Simulation summary

According to r²SCAN on HSE06 geometries, a pair made of the vacancy and the oxygen interstitial in diamond cubic silicon [Fd$\bar{3}$m] (charge +1, spin 1/2, about C2v symmetry, nucleus: Si with 4 Si at 2.36 to 2.37 Å, 5.76 Å from the atom with the most spin, mean of 2 alike) has a N↑ − N↓ in the atom's Voronoi cell of 0.004 electrons.
At the r²SCAN on HSE06 geometries level, a pair made of an arsenic atom occupying a silicon lattice site and a vacant silicon site in 4H-silicon carbide [P6$_{3}$mc] (4H polytype, charge -2, spin 1/2, on the quasi-cubic site of Si and the quasi-cubic site of Si, about C1 symmetry, nucleus: C with 4 Si at 1.88 to 1.90 Å, 2.91 Å from the atom with the most spin) shows a N↑ − N↓ in the atom's Voronoi cell of 0.049 electrons.
According to r²SCAN on HSE06 geometries, a pair made of a carbon atom occupying a silicon lattice site and a carbon atom occupying a silicon lattice site in alpha-quartz silica (charge +1, spin 1/2, about C1 symmetry, nucleus: C with 3 O at 1.27 to 1.28 Å, part of the defect, 3.99 Å from the atom with the most spin) has a N↑ − N↓ in the atom's Voronoi cell of 0.000 electrons.
According to HSE06, a sulfur atom occupying an oxygen lattice site in monoclinic hafnia [P2$_{1}$/c] (charge +3, spin 1/2, on the O site with 3 Hf at a mean 2.08 Å, about C1 symmetry, nucleus: Hf with 7 O at 2.02 to 2.24 Å and 1 S at 3.23 Å, 3.23 Å from the atom with the most spin) (remark: this charge is never the stable one) has a N↑ − N↓ in the atom's Voronoi cell of 0.003 electrons, a p-orbital spin population in the atom's PAW sphere of 0.001 electrons and an atomic d spin population ρ$_{d}$ (PAW sphere) of 0.002 electrons.